Calculated properties

| Formula | Space group | Case | Method | Minimum N-Co distance [Å] |
|---|---|---|---|---|
| Co | Fm-3m | Ti_Co-N_i pair, 108-site supercell, 3.92 Å apart, sharing 1 host neighbour, N beside 6 Co | r2SCAN meta-GGA | 1.85 |